First-principles data

Within DFT (r2SCAN), CoP (#62) is found to have a CIE 1976 lightness of 75, an a* of 0.00, a CIELAB yellow-blue coordinate b* of 8 and a CIE 1976 a,b chroma of 8.
Within r²SCAN shifted to the HSE06 gap, Cd3(PO4)2 (#14) is found to have a long-wavelength refractive index of 1.71, an electronic contribution to the dielectric constant of 2.93, a refractive index at 589 nm of 1.73, a long-wavelength birefringence of 0.029, a birefringence at a wavelength of 589 nm of 0.030 and an Abbe no. of 55.